Relaxed structures from a DFT study of a Ga vacancy near the interface of HfO2 on GaN(0001)

They can include metastable forms and reference structures, such as a clean host or a free molecule. Learned potentials proposed many of the starting structures, and made any amorphous part.

A periodic cell (Ga74H4Hf36N75O73, charge +2, net moment 1 μB), relaxed in r2SCAN:
262
Lattice="11.4785 0 0 -0.4415 11.47 0 0.3635 -0.1144 23.3649" pbc="T T T"
N 6.7 0.448 0.072
N 8.924 2.623 0.094
N 5.747 3.411 0.116
N 2.55 3.992 0.116
N 10.938 4.732 0.134
N 4.874 6.377 0.111
N 1.774 7.02 0.075
N 10.216 7.876 0.086
N 0.938 10.27 0.079
N 0.54 1.604 0.19
N 6.96 8.624 0.196
N 7.96 5.666 0.311
N 9.287 10.934 0.312
N 3.646 1.028 0.362
N 4.092 9.376 0.531
Ga 0.521 8.433 0.677
Ga 8.796 9.077 0.699
Ga 2.691 10.686 0.714
Ga 8.468 0.874 0.78
Ga 10.707 2.928 0.821
Ga 7.524 3.809 0.795
Ga 4.344 4.588 0.751
Ga 1.22 5.268 0.773
Ga 9.802 6.114 0.823
Ga 3.475 7.518 0.821
Ga 5.885 10.123 0.765
Ga 5.373 1.659 0.867
Ga 2.208 2.236 0.9
Ga 6.569 6.863 0.998
Ga -0.384 11.404 0.97
N 1.323 5.323 2.73
N 0.483 8.412 2.669
N 8.857 9.142 2.708
Ga 4.047 9.419 2.707
N 8.443 0.779 2.752
N 5.359 1.573 2.814
N 2.247 2.281 2.84
N 10.651 3.011 2.789
N 7.548 3.834 2.772
N 4.423 4.645 2.795
N 9.743 6.112 2.781
N 3.51 7.601 2.792
N 5.857 10.007 2.781
N 2.672 10.724 2.763
N 6.592 6.875 2.919
N 11.073 11.426 2.873
Ga 6.688 0.302 3.412
Ga 3.591 1.011 3.39
Ga 8.88 2.553 3.406
Ga 5.768 3.379 3.412
Ga 2.661 4.091 3.401
Ga 11.062 4.812 3.406
Ga 7.991 5.604 3.439
Ga 1.736 7.111 3.435
Ga 10.208 7.902 3.367
Ga 7.122 8.679 3.404
Ga 0.946 10.139 3.392
Ga 9.281 10.92 3.39
Ga 0.479 1.759 3.451
Ga 4.796 6.427 3.538
N 1.675 7.063 5.306
N 10.185 7.892 5.341
N 6.664 0.242 5.37
N 3.604 0.994 5.353
N 0.484 1.755 5.399
N 8.866 2.528 5.375
N 5.768 3.366 5.376
N 2.693 4.072 5.364
N 11.049 4.785 5.366
N 7.983 5.603 5.393
N 7.14 8.647 5.367
N 0.917 10.151 5.353
N 9.294 10.93 5.357
N 4.801 6.543 5.646
Ga 11.486 -0.022 5.994
Ga 8.469 0.762 6.024
Ga 5.36 1.549 5.991
Ga 2.242 2.31 5.986
Ga 10.638 3.038 6.036
Ga 7.56 3.816 6.015
Ga 1.35 5.355 5.97
Ga 9.786 6.102 5.999
Ga 0.511 8.332 5.983
Ga 8.935 9.148 6.033
Ga 4.412 4.607 6.059
Ga 6.724 6.892 6.076
Ga 6.064 9.974 6.105
Ga 2.479 10.869 6.068
N 4.135 7.669 6.29
N 3.794 7.539 7.7
N 11.558 -0.037 7.942
N 5.407 1.474 7.917
N 2.301 2.235 7.925
N 1.41 5.289 7.947
N 0.53 8.364 7.946
N 2.753 10.638 7.912
N 8.485 0.709 7.97
N 10.69 3.027 8.007
N 7.608 3.783 7.961
N 4.513 4.525 7.975
N 9.815 6.086 7.966
N 6.75 6.858 8.009
N 8.927 9.143 7.986
N 5.855 9.903 7.968
Ga 1.87 7.077 8.471
Ga 4.092 9.362 8.53
Ga 6.72 0.229 8.624
Ga 3.652 0.996 8.562
Ga 0.546 1.733 8.606
Ga 8.918 2.492 8.602
Ga 5.841 3.246 8.564
Ga 2.741 4.018 8.566
Ga 11.126 4.829 8.638
Ga 8.065 5.565 8.611
Ga 5.006 6.275 8.617
Ga 10.238 7.856 8.646
Ga 0.942 10.146 8.569
Ga 7.19 8.631 8.688
Ga 9.376 10.915 8.658
N 6.725 0.182 10.547
N 3.673 0.983 10.467
N 5.844 3.229 10.479
N 2.79 4.007 10.49
N 8.017 5.564 10.549
N 1.868 7.1 10.474
N 4.056 9.376 10.476
N 0.967 10.182 10.484
N 0.588 1.745 10.57
N 8.92 2.462 10.563
N 11.139 4.844 10.646
N 4.918 6.332 10.555
N 10.227 7.861 10.598
N 7.156 8.659 10.615
N 9.405 10.915 10.612
Ga 2.388 2.242 11.145
Ga 10.701 3.017 11.085
Ga 7.578 3.764 11.073
Ga 4.549 4.5 11.135
Ga 1.506 5.276 11.112
Ga 0.524 8.414 11.08
Ga 2.74 10.685 11.074
Ga 8.473 0.65 11.191
Ga 5.424 1.473 11.193
Ga 6.711 6.869 11.17
Ga 3.597 7.628 11.176
Ga 11.608 -0.039 11.261
Ga 9.741 6.103 11.311
Ga 5.792 9.912 11.264
Ga 8.929 9.139 11.371
O 2.521 11.015 12.846
O 10.609 2.793 12.931
O 7.524 3.658 12.932
O 2.082 5.276 12.928
H 8.912 9.226 12.918
O 5.4 1.252 12.989
O 2.518 2.38 13.028
O 4.821 4.199 12.953
O 6.42 6.871 12.995
O 3.404 7.848 13.044
O 0.667 8.604 12.952
O 0.347 0.075 13.123
O 8.324 0.594 13.098
O 9.269 6.234 13.073
O 5.616 9.898 13.105
Hf 8.827 2.455 13.918
Hf 1.54 7.034 13.897
Hf 0.706 1.931 13.998
Hf 6.462 5.078 14.108
Hf 3.925 0.814 14.175
Hf 5.138 8.02 14.176
Hf 3.362 4.34 14.344
Hf 1.231 10.189 14.318
O 4.712 6.011 14.615
Hf 6.871 11.088 14.626
O 11.449 5.975 14.682
Hf 9.437 6.182 15.014
O 6.807 9.007 14.957
O 8.943 4.098 15.066
O 3.083 10.428 15.15
O 1.892 0.799 15.152
O 1.49 3.414 15.208
O 10.463 1.841 15.37
O 2.429 5.919 15.434
O 7.737 1.686 15.506
O 3.985 2.531 15.453
O 1.434 8.286 15.469
O 5.556 0.371 15.559
O 7.439 6.319 15.576
O 6.036 4.086 15.798
O 11.324 10.172 15.778
O 8.536 10.723 15.866
O 4.29 8.353 16.105
O 9.703 7.944 16.215
Hf 0.706 4.958 16.336
Hf 7.832 8.833 16.631
Hf 10.704 0.175 16.672
Hf 6.014 2.206 16.71
Hf 4.177 10.361 16.849
Hf 9.376 3.142 16.917
O 9.997 5.266 16.856
Hf 2.527 2.207 17.039
Hf 2.999 7.113 17.029
Hf 0.007 8.598 17.147
O 6.225 10.146 17.128
O 4.661 5.857 17.331
O 2.435 4.358 17.375
Hf 6.693 5.444 17.428
O 0.842 1.208 17.542
O 0.733 6.607 17.533
O 7.545 3.426 17.593
O 11.393 3.62 17.631
O 3.549 0.502 17.695
O 6.918 7.49 17.896
O 2.094 8.907 17.853
O 9.803 1.432 18.04
O 4.426 2.812 18.104
O 10.66 10.196 18.186
O 6.122 0.915 18.37
O 8.214 9.566 18.643
Hf 3.843 4.701 18.801
O 8.421 5.762 18.811
Hf 10.405 5.601 18.865
O 4.426 9.845 18.855
O 3.117 6.742 19.127
O 10.342 7.636 19.129
Hf 6.386 10.551 19.144
Hf 11.529 2.26 19.189
O 2.146 2.699 19.324
O 5.876 4.817 19.256
Hf 4.303 1.108 19.618
O 10.051 3.701 19.635
Hf 7.973 7.58 19.666
Hf 2.853 8.963 19.724
Hf 9.646 10.47 19.934
O 11.368 0.577 20.319
O 2.329 10.766 20.323
O 8.354 0.148 20.416
O 6.452 8.885 20.407
O 5.7 0.026 20.747
O 5.515 2.482 20.713
O 1.334 5.116 20.675
O 1.318 7.905 20.785
O 3.887 4.704 20.956
O 9.023 8.761 21.018
O 10.045 5.889 21.078
Hf 6.141 4.369 21.164
O 6.903 6.437 21.162
O 3.973 8.02 21.241
O 11.168 9.865 21.22
O 11.675 2.859 21.291
O 7.911 3.388 21.277
Hf 2.61 6.448 21.337
Hf 10.818 7.833 21.292
O 2.939 1.491 21.355
Hf 2.14 3.353 21.42
Hf 7.084 1.311 21.462
Hf 1.407 -0.027 21.595
Hf 9.978 3.917 21.664
Hf 5.839 7.94 22.001
H 3.948 1.047 22.709
H 8.22 5.779 22.682
H 9.748 10.831 22.665

A periodic cell (Ga74H4Hf36N75O73, charge +3), relaxed in r2SCAN:
262
Lattice="11.4785 0 0 -0.4415 11.47 0 0.3635 -0.1144 23.3649" pbc="T T T"
N 6.709 0.453 0.067
N 8.935 2.63 0.093
N 5.755 3.416 0.114
N 2.556 3.997 0.118
N 10.951 4.738 0.134
N 4.884 6.382 0.113
N 1.782 7.025 0.074
N 10.227 7.88 0.086
N 0.946 10.274 0.082
N 0.548 1.61 0.192
N 6.969 8.629 0.193
N 7.973 5.669 0.305
N 9.297 10.939 0.309
N 3.651 1.033 0.364
N 4.099 9.385 0.537
Ga 4.35 4.591 0.739
Ga 0.531 8.437 0.672
Ga 8.806 9.081 0.69
Ga 2.697 10.692 0.712
Ga 8.479 0.88 0.769
Ga 10.718 2.936 0.815
Ga 7.532 3.812 0.784
Ga 1.23 5.277 0.772
Ga 9.814 6.119 0.817
Ga 3.484 7.526 0.809
Ga 5.895 10.128 0.756
Ga 5.381 1.663 0.858
Ga 2.216 2.242 0.897
Ga 6.584 6.866 0.984
Ga -0.376 11.41 0.968
N 8.456 0.786 2.744
N 1.336 5.333 2.736
N 0.496 8.413 2.672
N 8.87 9.146 2.706
Ga 4.058 9.426 2.697
N 5.367 1.576 2.808
N 2.256 2.288 2.842
N 10.664 3.019 2.789
N 7.558 3.837 2.767
N 4.432 4.641 2.791
N 9.756 6.116 2.781
N 3.525 7.607 2.787
N 5.869 10.013 2.78
N 2.68 10.728 2.769
N 6.612 6.878 2.909
N -0.396 11.43 2.874
Ga 6.702 0.311 3.393
Ga 3.599 1.016 3.381
Ga 0.488 1.763 3.446
Ga 8.893 2.559 3.394
Ga 5.78 3.377 3.397
Ga 2.669 4.096 3.394
Ga 11.075 4.818 3.401
Ga 8.005 5.604 3.423
Ga 1.756 7.12 3.429
Ga 10.219 7.905 3.359
Ga 7.133 8.684 3.386
Ga 0.952 10.143 3.386
Ga 9.29 10.925 3.38
Ga 4.816 6.422 3.492
N 3.609 1.006 5.35
N 1.73 7.086 5.315
N 10.205 7.89 5.344
N 6.685 0.266 5.355
N 0.491 1.759 5.399
N 8.884 2.54 5.368
N 5.784 3.357 5.367
N 2.703 4.084 5.368
N 11.075 4.799 5.372
N 7.997 5.6 5.385
N 7.147 8.648 5.36
N 0.913 10.151 5.355
N 9.298 10.933 5.352
N 4.808 6.519 5.604
Ga 11.486 -0.018 5.991
Ga 8.486 0.779 6.015
Ga 5.367 1.547 5.984
Ga 2.244 2.318 5.983
Ga 10.652 3.047 6.027
Ga 7.57 3.811 6.008
Ga 1.372 5.376 5.97
Ga 9.8 6.103 5.999
Ga 0.529 8.333 5.981
Ga 8.952 9.152 6.022
Ga 4.431 4.567 6.054
Ga 6.771 6.893 6.069
Ga 6.119 10.015 6.089
Ga 2.467 10.889 6.054
N 4.167 7.602 6.249
N 3.998 7.561 7.528
N 5.399 1.465 7.911
N 2.289 2.239 7.925
N 5.844 9.908 7.943
N 2.725 10.642 7.901
N 11.104 11.43 7.942
N 8.479 0.707 7.963
N 10.681 3.018 8.003
N 7.601 3.776 7.956
N 4.501 4.497 7.968
N 1.402 5.289 7.962
N 9.811 6.083 7.972
N 6.751 6.848 7.994
N 0.499 8.37 7.959
N 8.906 9.149 7.979
Ga 4.076 9.408 8.502
Ga 6.717 0.231 8.623
Ga 3.642 1.002 8.56
Ga 0.538 1.726 8.61
Ga 8.908 2.484 8.603
Ga 5.84 3.228 8.567
Ga 2.735 4.007 8.586
Ga 8.061 5.549 8.614
Ga 5.021 6.222 8.604
Ga 0.924 10.155 8.586
Ga 11.091 4.796 8.653
Ga 1.585 7.013 8.67
Ga 10.179 7.862 8.662
Ga 7.169 8.632 8.679
Ga 9.364 10.919 8.664
N 4.03 9.356 10.439
N 6.708 0.172 10.541
N 3.659 0.97 10.461
N 5.828 3.222 10.478
N 2.774 3.998 10.504
N 7.997 5.556 10.546
N 4.891 6.326 10.527
N 0.945 10.174 10.497
N 0.574 1.738 10.569
N 8.902 2.453 10.56
N 1.807 7.082 10.564
N 10.196 7.855 10.61
N 7.132 8.653 10.599
N 9.387 10.91 10.615
N 11.118 4.831 10.658
Ga 10.68 2.998 11.095
Ga 7.563 3.753 11.08
Ga 4.535 4.49 11.149
Ga 0.467 8.438 11.145
Ga 2.723 10.675 11.078
Ga 8.453 0.644 11.202
Ga 5.409 1.464 11.192
Ga 2.376 2.222 11.155
Ga 1.479 5.224 11.183
Ga 6.69 6.864 11.161
Ga 3.581 7.62 11.175
Ga 11.587 -0.037 11.277
Ga 9.715 6.092 11.327
Ga 5.769 9.904 11.257
Ga 8.893 9.14 11.377
O 2.514 10.998 12.847
O 10.601 2.788 12.936
O 7.52 3.653 12.931
H 8.874 9.219 12.921
O 5.386 1.252 12.982
O 2.51 2.357 13.028
O 4.82 4.207 12.958
O 2.085 5.258 12.962
O 6.402 6.872 12.978
O 3.392 7.842 13.031
O 0.634 8.604 12.992
O 0.337 0.076 13.131
O 8.31 0.596 13.103
O 9.243 6.221 13.083
O 5.587 9.882 13.089
Hf 8.821 2.455 13.933
Hf 1.542 7.032 13.917
Hf 0.702 1.934 14.012
Hf 6.48 5.088 14.11
Hf 3.916 0.811 14.173
Hf 5.132 8.029 14.174
Hf 1.224 10.192 14.342
Hf 3.392 4.345 14.383
O 4.721 6.022 14.619
O 11.449 5.97 14.68
Hf 6.876 11.091 14.65
O 6.807 9.009 14.943
Hf 9.44 6.182 15.028
O 8.914 4.103 15.072
O 1.883 0.792 15.156
O 1.499 3.413 15.21
O 3.082 10.429 15.152
O 10.458 1.85 15.379
O 2.434 5.924 15.447
O 7.737 1.679 15.518
O 3.983 2.524 15.459
O 1.442 8.284 15.484
O 5.551 0.377 15.553
O 7.439 6.335 15.578
O 6.021 4.091 15.787
O 11.319 10.163 15.795
O 8.54 10.718 15.863
O 4.289 8.361 16.104
O 9.702 7.939 16.223
Hf 0.711 4.952 16.34
Hf 7.826 8.82 16.625
Hf 10.702 0.174 16.681
Hf 6.005 2.209 16.712
Hf 4.182 10.37 16.848
Hf 9.37 3.144 16.929
O 10.003 5.258 16.852
Hf 2.997 7.127 17.037
Hf 2.523 2.203 17.05
O 6.234 10.156 17.11
Hf 0.003 8.595 17.172
O 4.656 5.86 17.329
O 2.439 4.351 17.375
Hf 6.686 5.45 17.427
O 0.838 1.204 17.546
O 0.731 6.6 17.541
O 7.534 3.432 17.589
O 11.398 3.618 17.635
O 3.548 0.501 17.699
O 6.906 7.494 17.899
O 2.083 8.908 17.868
O 9.798 1.433 18.046
O 4.428 2.814 18.107
O 10.66 10.203 18.196
O 6.117 0.91 18.362
O 8.217 9.562 18.636
Hf 3.844 4.705 18.801
O 8.429 5.772 18.797
O 4.436 9.831 18.844
Hf 10.415 5.604 18.864
O 3.123 6.747 19.132
O 10.356 7.643 19.124
Hf 6.39 10.552 19.134
Hf 11.527 2.259 19.192
O 2.148 2.689 19.325
O 5.878 4.824 19.253
Hf 4.3 1.111 19.622
O 10.047 3.703 19.63
Hf 7.978 7.583 19.66
Hf 2.861 8.971 19.731
Hf 9.646 10.472 19.939
O 11.366 0.58 20.327
O 2.339 10.777 20.322
O 8.354 0.148 20.407
O 6.459 8.89 20.403
O 5.702 0.024 20.74
O 5.52 2.483 20.71
O 1.341 5.117 20.664
O 1.325 7.91 20.788
O 3.892 4.704 20.957
O 9.028 8.759 21.016
O 10.052 5.892 21.071
Hf 6.146 4.369 21.159
O 6.91 6.438 21.158
O 3.979 8.024 21.247
O 11.173 9.867 21.223
O 11.676 2.866 21.29
O 7.915 3.387 21.276
Hf 2.616 6.45 21.329
Hf 10.826 7.837 21.289
O 2.944 1.497 21.363
Hf 2.142 3.356 21.419
Hf 7.086 1.309 21.452
Hf 1.411 -0.023 21.593
Hf 9.979 3.92 21.658
Hf 5.849 7.942 21.992
H 3.949 1.052 22.711
H 8.234 5.783 22.675
H 9.765 10.834 22.662

A periodic cell (Ga74H4Hf36N75O73, charge +1), relaxed in r2SCAN:
262
Lattice="11.4785 0 0 -0.4415 11.47 0 0.3635 -0.1144 23.3649" pbc="T T T"
N 6.712 0.495 0.069
N 8.924 2.693 0.107
N 5.734 3.52 0.128
N 10.254 7.928 0.082
N 0.998 10.331 0.096
N 0.593 1.727 0.168
N 2.566 4.084 0.187
N 10.951 4.799 0.193
N 4.848 6.502 0.22
N 1.855 7.116 0.23
N 6.995 8.697 0.24
N 4.155 9.428 0.212
N 3.656 1.079 0.331
N 7.974 5.726 0.318
N 9.334 11.008 0.292
Ga 0.544 8.503 0.705
Ga 8.829 9.142 0.693
Ga 2.8 10.688 0.742
Ga 8.483 0.925 0.77
Ga 5.385 1.736 0.832
Ga 10.71 3.001 0.832
Ga 7.522 3.875 0.806
Ga 4.346 4.698 0.795
Ga 1.231 5.35 0.85
Ga 9.812 6.181 0.841
Ga 5.83 10.153 0.838
Ga 0.115 0.028 0.932
Ga 2.254 2.302 0.928
Ga 6.597 6.936 1.017
Ga 3.543 7.737 0.986
N 8.471 0.831 2.735
N 0.496 8.463 2.708
N 8.871 9.2 2.71
N 2.728 10.765 2.746
N 0.066 0.018 2.842
N 5.375 1.64 2.779
N 10.668 3.065 2.804
N 7.562 3.889 2.781
N 4.426 4.715 2.833
N 1.339 5.393 2.802
N 9.749 6.171 2.804
N 5.816 10.063 2.806
N 2.266 2.338 2.854
N 6.606 6.928 2.942
N 3.555 7.783 2.939
Ga 6.715 0.371 3.4
Ga 3.614 1.071 3.395
Ga 8.895 2.6 3.409
Ga 5.781 3.43 3.407
Ga 2.672 4.137 3.434
Ga 11.063 4.865 3.424
Ga 10.213 7.962 3.385
Ga 7.124 8.747 3.405
Ga 0.975 10.208 3.39
Ga 9.314 10.975 3.381
Ga 0.496 1.808 3.456
Ga 7.997 5.659 3.452
Ga 4.809 6.488 3.546
Ga 1.771 7.184 3.462
Ga 4.055 9.577 3.502
N 6.714 0.307 5.344
N 3.622 1.036 5.343
N 1.015 10.18 5.348
N 9.342 10.958 5.344
N 0.495 1.78 5.397
N 8.887 2.561 5.375
N 5.793 3.393 5.366
N 2.695 4.082 5.391
N 11.053 4.827 5.386
N 7.967 5.648 5.408
N 1.716 7.082 5.366
N 10.189 7.934 5.36
N 7.07 8.712 5.369
N 4.708 6.53 5.678
Ga 5.703 9.994 5.912
Ga 2.838 10.654 5.886
Ga 11.568 -0.024 5.977
Ga 8.478 0.763 6.002
Ga 5.382 1.563 5.956
Ga 2.269 2.271 5.979
Ga 10.65 3.053 6.034
Ga 7.575 3.837 6.012
Ga 1.354 5.345 6
Ga 9.781 6.143 6.01
Ga 0.519 8.4 5.987
Ga 8.877 9.201 6.015
Ga 4.427 4.557 6.069
Ga 6.721 6.958 6.081
N 3.878 7.486 6.267
N 3.746 7.446 7.66
N 5.408 1.461 7.891
N 2.293 2.224 7.921
N 0.518 8.366 7.949
N 5.807 9.879 7.878
N 2.758 10.615 7.851
N 11.114 11.429 7.93
N 8.484 0.702 7.954
N 10.685 3.027 8.009
N 7.606 3.781 7.958
N 4.51 4.487 7.978
N 1.405 5.285 7.969
N 9.803 6.091 7.974
N 6.724 6.854 8.002
N 8.905 9.147 7.972
Ga 3.643 0.954 8.497
Ga 1.809 7.068 8.521
Ga 4.073 9.382 8.511
Ga 0.971 10.163 8.517
Ga 6.712 0.183 8.559
Ga 0.543 1.722 8.59
Ga 8.909 2.477 8.59
Ga 5.845 3.214 8.553
Ga 2.737 3.991 8.563
Ga 11.107 4.822 8.643
Ga 8.05 5.563 8.604
Ga 4.993 6.234 8.606
Ga 10.212 7.87 8.635
Ga 7.145 8.657 8.636
Ga 9.373 10.914 8.636
N 3.666 0.945 10.418
N 6.72 0.145 10.505
N 5.838 3.206 10.465
N 2.786 3.979 10.485
N 8.003 5.545 10.541
N 4.905 6.306 10.542
N 1.848 7.077 10.493
N 4.046 9.338 10.459
N 0.961 10.162 10.45
N 0.579 1.725 10.561
N 8.908 2.44 10.556
N 10.211 7.847 10.591
N 7.137 8.641 10.581
N 9.395 10.9 10.599
N 11.125 4.827 10.651
Ga 2.73 10.658 11.042
Ga 5.416 1.437 11.133
Ga 2.392 2.202 11.111
Ga 10.689 2.993 11.072
Ga 7.568 3.741 11.064
Ga 4.545 4.472 11.132
Ga 1.499 5.238 11.112
Ga 0.506 8.409 11.069
Ga 8.453 0.625 11.182
Ga 6.698 6.855 11.152
Ga 3.59 7.601 11.172
Ga 11.161 11.403 11.233
Ga 9.723 6.09 11.306
Ga 8.905 9.126 11.345
Ga 5.782 9.889 11.253
O 2.527 10.953 12.825
O 5.394 1.222 12.928
O 10.598 2.762 12.921
O 7.517 3.619 12.92
O 4.835 4.181 12.948
O 2.103 5.236 12.911
O 0.657 8.571 12.939
H 8.874 9.208 12.893
O 2.531 2.296 12.99
O 6.417 6.835 12.982
O 3.402 7.809 13.038
O 0.354 0.017 13.103
O 8.307 0.564 13.111
O 9.231 6.213 13.066
O 5.617 9.852 13.1
Hf 0.707 1.875 13.947
Hf 8.826 2.424 13.912
Hf 1.528 6.986 13.872
Hf 3.953 0.757 14.118
Hf 6.481 5.05 14.111
Hf 5.141 7.99 14.166
Hf 3.382 4.309 14.346
Hf 1.24 10.135 14.311
O 11.428 5.927 14.638
O 4.727 5.983 14.617
Hf 6.917 11.023 14.677
O 8.89 4.082 15.045
Hf 9.423 6.168 15.009
O 6.832 8.956 14.953
O 1.484 3.379 15.101
O 3.097 10.389 15.132
O 1.905 0.778 15.153
O 10.473 1.801 15.344
O 4.018 2.465 15.403
O 2.42 5.87 15.394
O 1.44 8.248 15.434
O 5.582 0.334 15.535
O 7.768 1.675 15.559
O 7.424 6.321 15.617
O 6.013 4.05 15.791
O -0.12 10.153 15.789
O 8.569 10.666 15.889
O 4.298 8.304 16.096
O 9.706 7.906 16.229
Hf 0.688 4.871 16.279
Hf 10.721 0.153 16.677
Hf 6.012 2.167 16.714
Hf 7.809 8.723 16.665
O 9.969 5.244 16.816
Hf 4.197 10.302 16.829
Hf 2.555 2.097 16.92
Hf 9.324 3.098 16.905
Hf 2.984 7.038 17
O 6.259 10.126 17.092
O 2.438 4.193 17.245
Hf 0.033 8.551 17.158
O 4.579 5.756 17.321
Hf 6.598 5.423 17.449
O 0.771 6.531 17.424
O 0.88 1.223 17.596
O 7.503 3.42 17.612
O 11.322 3.577 17.578
O 3.557 0.408 17.687
O 2.096 8.849 17.835
O 9.794 1.412 18.023
O 6.805 7.473 17.959
O 4.326 2.694 18.151
O 10.671 10.178 18.171
O 6.155 0.879 18.36
O 8.228 9.487 18.645
Hf 3.698 4.601 18.846
Hf 10.354 5.618 18.795
O 8.391 5.813 18.763
O 4.464 9.781 18.832
O 3.002 6.619 19.08
O 10.626 7.621 19.086
Hf 6.423 10.501 19.125
Hf 11.522 2.318 19.213
O 5.778 4.754 19.257
O 1.935 3.181 19.479
Hf 4.348 0.985 19.633
O 10.027 3.751 19.614
Hf 2.881 8.838 19.698
Hf 7.868 7.532 19.782
Hf 9.692 10.434 19.917
O 11.45 0.556 20.275
O 2.451 10.686 20.338
O 8.403 0.112 20.393
O 6.476 8.914 20.479
O 5.76 -0.038 20.732
O 5.513 2.405 20.754
O 1.443 7.929 20.921
O 3.842 4.675 21.006
O 9.93 5.942 21.024
O 9.095 8.687 20.952
O 1.225 5.245 21.136
O 4.054 7.89 21.097
O 2.861 1.525 21.172
Hf 6.074 4.329 21.169
O 6.817 6.418 21.216
O 11.212 9.827 21.187
O 11.516 2.847 21.323
O 7.886 3.369 21.261
Hf 10.91 7.774 21.266
Hf 7.127 1.273 21.442
Hf 1.488 -0.094 21.537
Hf 1.974 3.375 21.561
Hf 2.69 6.432 21.568
Hf 9.904 3.971 21.659
Hf 5.767 8.048 22.103
H 9.78 10.909 22.643
H 3.96 1.079 22.68
H 8.204 5.846 22.694
